a free-standing (001) film of 5 cation layers cut from monoclinic (P21/c) ZrO2, bare by one-shot HSE06 on r2SCAN+rVV10 orbitals and geometries (remark: not checked against measurements; the k-mesh can miss a band edge) -> ionisation energy (mean of both faces) 8.09 eV, mean electron affinity of the two faces 2.94 eV, computed VBM–CBM gap (counting any surface states) 5.15 eV
NiSi2 (Fm-3m), Ir on Ni's site by DFT (PBEsol) (remark: not checked against measurements) -> one third of the trace of the isotropic elastic dipole tensor, Tr(P)/3 (positive if the defect expands the lattice) 5.7 eV
gaseous TaH2Cl⁻, quartet, anion of: chlorodihydridotantalum by r2SCAN-D4//ωB97X-D3(BJ) (remark: a ground state's spin is unsure) -> electronic spin-state splitting E_doublet − E_quartet 0.21 eV
beta-Ga₂O₃ (C2/m, #12), Cᵢ, net magnetization 1 μB (q = +1), 0 μB (q = 0), metastable geometry for q = +1 by DD-r2SCAN + one-dimensional multiphonon theory with HSE06 coupling (remark: one charge is never the lowest (negative U); other routes probably dominate; such values missed their lab check badly, and real capture can be far faster) -> direct MPE electron capture cross section at 300 K (initial charge +1) 6.1e-17 cm²
α-Al₂O₃ (surface orientation (0001), no adsorbates), ordered monolayer of the alcohol C10H5F17O (R-OH → RO* + H*, R = 1H,1H,2H,2H-perfluorodecyl, H* on a surface anion) by rev-vdW-DF2 (remark: not checked against measurements; a small difference, which magnifies errors) -> differential reaction energy per molecule from 2.56 to 3.41 molecules/nm² (negative = favorable) -2.0 eV
α-AlF₃(011̄2) at its fivefold-coordinated site, reaction Al(NMe2)* + 2 F* → Al vacancy + AlF2(NMe2)(g) at a top Al atom (originally bonded to 5 F), 1.92 nm² surface cell by r2SCAN+rVV10 (remark: not checked against measurements; a state may be metastable) -> E_des of the etch product 5.37 eV
C₂H₅(ads) → C₂H₄(ads) + H(ads) on Ti₅Si₃(0001) with mixed Si/Ti termination by harmonic transition-state theory on RPBE//rev-vdW-DF2 (remark: its magnetic state may differ from rev-vdW-DF2's; the program warned about an electronic state; the barrier may be too low, as DFT didn't follow the whole path) -> base-10 logarithm of the forward reaction rate constant in s⁻¹ at 200 °C 4.8, base-10 logarithm of the forward reaction rate constant in s⁻¹ at 300 °C 6.2, base-10 logarithm of the forward reaction rate constant in s⁻¹ at 400 °C 7.2, log10 of the reverse reaction rate per site in s⁻¹ at unit coverages and 300 °C 0.2
180°-twisted SnSe₂ bilayer with AbC AcB stacking, out-of-plane pressure of 8 GPa, stacking labeled bottom to top, anions in uppercase by rev-vdW-DF2 (remark: not checked against measurements) -> dipole potential step (upper vacuum relative to lower vacuum) 72.6 mV, ω_shear (rigid layers) 36.1 cm^-1, LB mode frequency (rigid-layer approximation) 61.6 cm^-1, difference in mean electrostatic potential at the atomic sites (upper layer minus lower) 79.8 mV
MoO₂F₂* + AlH₂* → AlH₂F* + MoO₂F* on Mo(110) by rev-vdW-DF2 (remark: a lower path, on which other bonds change too, may exist) -> TS Mo···F distance (bond cleavage) 2.07 angstrom, length of the forming F-Al bond in the transition state 2.79 angstrom, transition-state imaginary-mode wavenumber with immobile slab atoms, sign dropped 85 cm^-1, net Bader charge of the adsorbate at the transition state -1.95 e, ZPE difference between transition state and initial state -0.01 eV
the gas-phase dissociative electron attachment e⁻ + BH2(NH3) → BH(NH3)⁻ (as loosely held pieces) + H by B2GP-PLYP-D3(BJ)//ωB97X-D3(BJ) (remark: not checked against measurements) -> reaction threshold energy from thermochemistry at 0 K 4.40 eV
aqueous Si-Ge scission with F⁻ as the etching species (SiH₂(OH)-Ge(GeH₃)₃ cluster for SiGe), associative pathway, 3 additional explicit waters, etchant concentration 1 mol/L by ωB97M-V/SMD//B3LYP-D4 (remark: this method missed its lab check) -> G_rel of the product complex (25 °C, reference: infinitely separated reactants) -36.4 kJ/mol
Ta₂OsB₂ (P4/mnc, #128), r2SCAN-optimized geometry by r2SCAN + Boltzmann transport with a constant relaxation time (remark: this method missed its lab check on Hall coefficients for a constant mean free path; the mean Hall coefficient's sign depends on the scattering that is assumed) -> low-field ordinary Hall constant at 295 K for a field applied along the a direction (positive if hole-like) 2.67 ×10⁻¹⁰ m³/C, weak-field ordinary Hall constant at 295 K for a c-axis field (positive if hole-like) -7.72 ×10⁻¹⁰ m³/C, orientationally averaged weak-field ordinary Hall coefficient at 295 K -0.790 ×10⁻¹⁰ m³/C
(001)-oriented SrRuO₃/P4mm-BaTiO₃/SrRuO₃ heterostructure with RuO₂-terminated electrodes under short-circuit boundary conditions, 17 cation planes thick, ending in BaO, cubic perovskite SrRuO3 strained to fit the film, abrupt single-domain model, with La in place of all the outermost cations at its top interface, polarized away from the top interface, reached by spontaneous reversal from the opposite polarity by r2SCAN+rVV10 (remark: the same calculation in HSE06 missed its lab check; sensitive to spin; a band edge is near the Fermi level in r2SCAN+rVV10, so carriers may spill into the film) -> EC − EF at the interface that the polarisation points away from 0.37 eV, electron barrier height for polarization directed toward the interface 0.14 eV, hole Schottky barrier height with polarization pointing away from the interface 1.85 eV, Schottky barrier for holes ΦBp (P toward the contact) 2.09 eV
interstitial H in loosely packed, low-density amorphous InGaZnO₄ (5.24 g/cm³), 168-atom cell, configuration 1 by r2SCAN + transition-state theory (remark: a learned potential made the glass; the activation energy is too high, to judge by measurements) -> log₁₀ D_eff (cm² s⁻¹) at 100 °C, accounting for trapping in charge state -1, with the Fermi level at the conduction-band minimum -19.3, log₁₀ D_eff (cm² s⁻¹) at 200 °C, accounting for trapping in charge state -1, with the Fermi level at the conduction-band minimum -15.5, log₁₀ D_eff (cm² s⁻¹) at 300 °C, accounting for trapping in charge state -1, with the Fermi level at the conduction-band minimum -13.0, log₁₀ D_eff (cm² s⁻¹) at 400 °C, accounting for trapping in charge state -1, with the Fermi level at the conduction-band minimum -11.3
the gas-phase dissociative electron attachment e⁻ + GeF4(NHMe2) → GeF3(NHMe2) + F⁻ by ωB97M-V//ωB97X-D3(BJ) (remark: not checked against measurements) -> reaction threshold energy from thermochemistry at 0 K 1.95 eV
4H-SiC, Te_C, 4H, C(k) site, q = +2, free-carrier scattering neglected, directionally averaged by r2SCAN + T-matrix and Boltzmann transport (remark: this method missed its lab check on dopants that give free carriers; the defect's scattering is probably a little low) -> lattice thermal conductivity at 300 K for a defect concentration of 1 × 10¹⁷ cm⁻³ 423 W/m-K, κL at 300 K with 1 × 10¹⁸ defects/cm³ 390 W/m-K, lattice thermal conductivity κl (300 K, 1e19 defects/cm³) 295 W/m-K, lattice thermal conductivity at 300 K for a defect concentration of 1 × 10²⁰ cm⁻³ 140 W/m-K
amorphous In-Ga-Zn-O (In:Ga:Zn = 1:3:2), O atom (bonded to 2 In and 1 Ga at 1.88 to 2.18 Å), undefected host, quenched structure no. 3 by r2SCAN meta-GGA (remark: such values missed their lab check; a learned potential made the glass) -> ¹⁷O QCC (C_Q) 4.68 MHz, quadrupole asymmetry parameter η 0.27
P21/c monoclinic phase of ZrO₂ with Ba dopants on 3.12% of cation sites and Nb co-dopants on 6.25%, σ = 0, single SQS configuration, Zr₂₉Nb₂BaO₆₄ by r2SCAN+rVV10 -> mean Z* of Nb 6.28 e, mean Z* of Zr 5.34 e, mean Z* of Ba 2.88 e, mean Z* of O -2.66 e
zinc-blende GaAs (F-43m), vacancy of Ga, net spin 2 μB at charge -1 and 1 μB at charge -2 by HISS (remark: such barriers missed their lab check, and real ones can be far lower) -> ΔEb for e⁻ capture (Marcus), initial charge state -1 0.57 eV, ΔEb for h⁺ capture (Marcus), initial charge state -2 0.16 eV
clean silicon (001) surface with a 2×1 reconstruction, reaction SiH2(g) → SiH2* (addition to dangling bonds; the Si atom bridges the two sites) at neighbouring atoms of two dimers in one row (bare Ge and bare Ge), 2.36 nm² surface cell by rev-vdW-DF2//r2SCAN+rVV10 (remark: not checked against measurements; a state with two lone dangling bonds may have a lower, spin-polarized form; a structure isn't fully relaxed) -> energy of the product relative to the separated reactants -2.63 eV
ZB InAs, Ru_In by r2SCAN+rVV10 with HSE06 band edges (remark: a further charge may be stable; this method missed its lab check) -> highest stable defect charge state 1 e, lowest stable defect charge state 0.00 e
Ta₂N (P3̄m1, #164), randomly distributed B_N substitutional defects, 9% of N sites, equivalent to 3.0 per 100 total lattice sites by r2SCAN on PBEsol geometries -> N(EF) 0.37 states/(eV atom)
aqueous oxidation of the Si-H bond of Si(NH2)3-H (a cluster model of hydrogen-rich nitride or polysilazane) by HO2⁻, multistep oxidation in 1 M etchant with 3 extra explicit solvent waters by PBE0-D3(BJ)/SMD//B3LYP-D4 (remark: this method missed its lab check) -> reactant-complex free energy at 25 °C, referenced to the free reactants 9.9 kJ/mol, ΔG_TS1 relative to the sum of the isolated reactants (Si–O bond making, T = 25 °C) 39.0 kJ/mol, ΔGIM relative to the sum of the isolated reactants (adduct intermediate, T = 25 °C) 15.9 kJ/mol, relative Gibbs energy of TS2 at 25 °C (forming H-O, breaking Si-H and O-O, transferring H, separated reactants = 0) 49.1 kJ/mol, G_rel of the product complex (25 °C, reference: infinitely separated reactants) -436.2 kJ/mol
gas-phase electron-impact dissociative ionization CH₂FCF₃ + e⁻ → CH₂F⁺ + CF₃ + 2e⁻, parent molecule: 1,1,1,2-tetrafluoroethane by PBE0-D3(BJ)//ωB97X-D3(BJ) -> reaction threshold energy from thermochemistry at 0 K 13.12 eV